Simulation summary

| compound | symmetry | system | functional | result |
|---|---|---|---|---|
| triclinic Mn8CoNiO10 | P1, triclinic | - | PBE+U | lattice constant a 3.420 Å; lattice constant b 3.424 Å; lattice constant c 26.80 Å |
| hexagonal Ru4GeSi | P-6m2, hexagonal | at 6 GPa | PBEsol | lattice constant a 4.173 Å; lattice constant c 5.205 Å; density 10.68 g/cm³; mean distance to the nearest neighbour 2.460 Å; mean distance from the Ru site to its first shell of neighbours 2.664 Å |
| hexagonal LiHgB2 | P-6m2, hexagonal | at 6 GPa | PBE | lattice constant a 4.286 Å; lattice constant c 3.168 Å; density 7.550 g/cm³; mean distance to the nearest neighbour 2.029 Å; mean distance from the Hg site to its 3 nearest neighbours 2.474 Å |
| hexagonal CaCo2Ga3Al6 | P6/mmm, hexagonal | - | PBE | lattice constant a 7.952 Å; lattice constant c 3.801 Å |
| rhombohedral Ta2SiS2 | R-3m, rhombohedral | - | PBE+D3(BJ) | lattice constant a 3.503 Å; lattice constant c 25.66 Å; density 8.295 g/cm³; mean distance to the nearest neighbour 2.500 Å; shortest distance from Ta to its first shell of neighbours 2.493 Å; longest distance from Ta to its first shell of neighbours 2.510 Å |
| orthorhombic ZrTiSiGe | Pmm2, orthorhombic | - | r2SCAN | lattice constant a 3.818 Å; lattice constant b 7.462 Å; lattice constant c 4.819 Å; density 5.800 g/cm³; mean distance to the nearest neighbour 2.635 Å |
| tetragonal La2TiRuO6 | P4/mmm, tetragonal | at 2 GPa | r2SCAN | lattice constant a 3.964 Å; lattice constant c 7.759 Å; density 7.121 g/cm³; mean distance to the nearest neighbour 2.095 Å; shortest distance from Ti to its first shell of neighbours 1.883 Å; longest distance from Ti to its first shell of neighbours 1.982 Å |
| cubic MnRhLi2 | Fm-3m, cubic | at 3 GPa | PBE | lattice constant a 5.880 Å; density 5.610 g/cm³; mean distance to the nearest neighbour 2.546 Å; mean distance from the Li site to its 8 nearest neighbours 2.546 Å |